## iridium (space group Fm-3m, #225), (111) biaxial tension, equal in-plane strains, zero out-of-plane normal stress
DFT (r2SCAN) results
remark: past the first instability in r2SCAN
lowest vibrational frequency of a small supercell biaxially strained by 8% (rigid translations removed, imaginary shown as negative): -1.50 THz
lowest vibrational frequency of a small supercell biaxially strained by 12% (rigid translations removed, imaginary shown as negative): -3.57 THz

## tungsten disilicide (space group I4/mmm, #139), C11b structure, uniaxial [100] tension superimposed on a constant hydrostatic tensile stress of 2 GPa, other stress components relaxed, stress and strain relative to the hydrostatic state
DFT (r2SCAN) results
lowest phonon frequency at 10% tensile strain (small-supercell wavevectors, translational modes excluded, negative if imaginary): 2.46 THz
lowest phonon frequency at 12.5% tensile strain (small-supercell wavevectors, translational modes excluded, negative if imaginary): 1.40 THz